{"formula": "PbSb2O6", "sg": "P-31m", "xc": "r2SCAN", "ΔEf [eV atom⁻¹]": -1.55}
{"formula": "tetragonal Al8Ni4Zr", "sg": "#139", "xc": "r2SCAN", "ΔEf [eV atom⁻¹]": -0.61}
{"formula": "tetragonal MgRb3H5", "sg": "#140", "xc": "r2SCAN", "ΔEf [eV atom⁻¹]": -0.30}
{"formula": "hexagonal ScNaO2", "sg": "#194", "xc": "r2SCAN", "ΔEf [eV atom⁻¹]": -3.10}